DFT (r2SCAN) predicts that Ti2V2Ir (#139) has a resistivity at 300 K of 39 μΩ cm.
DFT-PBEsol predicts that CaZn2GaSi (I-4m2) (on the lattice of CaZn2AlSi) has a resistivity at 300 K of 12 μΩ cm.